DFT results

At the LAK on r2SCAN geometries level, an In atom (bonded to 5 O; 3.46 Å from the defect) at interstitial H (charge -1; as H on metal; nearest metals Ga at 1.5 Å, In at 2.3 Å, In at 2.9 Å, In at 3.1 Å and In at 3.3 Å) in amorphous indium gallium zinc oxide with an atomic ratio of In:Ga:Zn = 2:1:1 (remark: such values missed their lab check, which had only other elements; a learned potential made the glass; usually not the lowest form at this charge; includes a lasting rearrangement of the glass) shows a C_Q(¹¹⁵In) of -306 MHz. According to r2SCAN+rVV10, initially bare Ge(100), with buckled dimers (p(2×2)), after adsorbing 1.6 HCl per nm² (1.28 nm² cell) has a back bonds broken per computational cell of 0.0. According to r2SCAN+rVV10, a free-standing (101) film of 8 cation layers cut from polar orthorhombic (Pca21) HfO2 (polar axis c, at +3% biaxial strain, with 1 × (OH⁻ added on the positive face and H⁺ added on the negative face) per 39 Å² cell) (remark: not checked against measurements) has a layer-averaged bond length for cation layer 1 (layer 1 at the positive polar face) of 2.092 Å, a layer-averaged bond length for cation layer 2 (layer 1 at the positive polar face) of 2.119 Å, a layer-averaged bond length for cation layer 3 (layer 1 at the positive polar face) of 2.145 Å, a layer-averaged bond length for cation layer 4 (layer 1 at the positive polar face) of 2.145 Å, a layer-averaged bond length for cation layer 5 (layer 1 at the positive polar face) of 2.148 Å and a layer-averaged bond length for cation layer 6 (layer 1 at the positive polar face) of 2.143 Å. At the LAK level, LaNi (space group #63) (DFT-r2SCAN optimised structure, a0 < c0 < b0) shows a Fermi velocity averaged over the Fermi surface of 4.87 ×10⁵ m/s. At the r2SCAN on HSE06 geometries level, Cu on Zn's site next to interstitial H in wurtzite ZnO (space group P63mc) (charge +1, spin 1/2, about Cs symmetry, nucleus: O with 4 Zn at 1.97 to 1.98 Å, 5.14 Å from the atom with the most spin) (remark: in a test radical the isotropic part was over 25% off the all-electron value) shows a ¹⁷O isotropic hyperfine coupling constant of -2.37 MHz and an axial component of the ¹⁷O hyperfine tensor, (A∥ − A_iso)/2 of -1.54 MHz. At the r2SCAN+rVV10 level, the Ruddlesden-Popper phase Ba3Ti2O7 (stress-free, space group Fmm2) (remark: not checked against measurements) shows an ECoN(Ti) of 5.6, a largest deviation of Ti from its ideal lattice site of 0.13 Å and a largest deviation of O from its ideal lattice site of 0.10 Å. At the r2SCAN+rVV10//rev-vdW-DF2 level, the reaction RhH(PF3)4(g) + SiH3CH3(g) → RhSi(s) + 4 PF3(g) + 3/2 H2(g) + CH4(g) (remark: this method missed its lab check, putting depositions too far uphill) shows a ΔE_elec of reaction of 0.65 eV, a ΔG_rxn (200 °C, each gas at 1 bar) of -2.58 eV, a ΔG_rxn (300 °C, each gas at 1 bar) of -3.20 eV and a ΔG_rxn (400 °C, each gas at 1 bar) of -3.81 eV. At the r2SCAN+rVV10 level, pyrrole adsorbed on bare CoSi2(111), ending in a Si-Co-Si trilayer (adsorbed without dissociation, 0.91/nm²) shows a shortest interfacial C-Si bond, adsorbate C to substrate Si of 2.14 Å, a largest change in C–C bond distance upon adsorption of 0.056 Å, a largest C-N bond length change upon adsorption of 0.042 Å and a largest N-H bond length change upon adsorption of 0.014 Å. At the transition-state theory on ωB97M(2)//PBE0-D3(BJ) level, the gas-phase reaction AsH2(NHMe) → AsH3 + HN=CH2 (remark: not checked against measurements) shows a log10 k_uni (s⁻¹) in the high-pressure limit at 200 °C of -18.2, a log10 k_uni (s⁻¹) in the high-pressure limit at 300 °C of -12.7 and a log10 k_uni (s⁻¹) in the high-pressure limit at 400 °C of -8.8. At the r2SCAN-D4//ωB97X-D3(BJ) level, Se(SiH3)Cl → Se(SiH3) + Cl (gas phase) (remark: not checked against measurements) shows a BDE at 0 K of 2.54 eV. According to r2SCAN with semicore states, an O atom (bonded to 2 Ga at 1.81 to 1.83 Å) in amorphous indium gallium zinc oxide with an atomic ratio of In:Ga:Zn = 3:2:1 (melt-quench model no. 1, without defects) (remark: such values missed their lab check; a learned potential made the glass) has a ¹⁷O QCC (C_Q) of 4.90 MHz. At the PBE0-D3(BJ)//ωB97X-D3(BJ) level, the gas-phase dissociative electron attachment e⁻ + RhCp(NH3) → Rh(NH3) + Cp⁻ (remark: not checked against measurements) shows a thermochemical onset at 0 K of 1.63 eV. According to transition-state theory on optB88-vdW//r2SCAN+rVV10 (no better than guessing on published processes), the initial uptake of MoO2Cl2 after the inhibitor butanethiol (100 Pa; a layer with a one-molecule gap in each cell wherever it stays) on Si(100)-(2×1), with one OH and one H on each dimer, and every OH on the same side of the row versus amorphous HfO2 with 6.7 OH per nm² (precursor partial pressure 10 Pa) (remark: r2SCAN+rVV10 missed its lab check on sticking probabilities; first steps on ideal surfaces, not a film's selectivity; one patch of a glass that a learned potential made; this approach missed its lab check on selectivity) has a log10 of the uptake rate on hydroxylated Si over that on HfO2 (250 °C) of -2.4. According to PBEsol, a foreign Mn atom on the (110) crystal face of molybdenum (Mo) (space group #229) ((5 4 -1) vicinal without reconstruction, Mn adatoms on 11.5 Å wide terraces separated by steps running along [1-11], Mn–Mn spacing 8.1 Å parallel to the steps) has a Mn magnetic moment of 3.5 μB. At the r²SCAN level, copper (Cu) (space group #225) (relaxed [111] tensile loading at a fixed hydrostatic pressure of 4 GPa, with the pressurized crystal as the stress and strain reference) shows a σ_true at 1% tensile strain of 2.51 GPa, a σ_true at 2.5% tensile strain of 6.09 GPa, a σ_true at 5% tensile strain of 11.4 GPa, a σ_true at 7.5% tensile strain of 16.1 GPa and a σ_true at 10% tensile strain of 19.7 GPa. According to PBEsol at r2SCAN's lattice, the complex formed by a Cu interstitial defect and a substitutional N impurity at the O site in low quartz (silica) (q = +2, point group C1) has a mean separation of the defect's nitrogen atom from 2 neighbouring silicon atoms of 1.750 Å.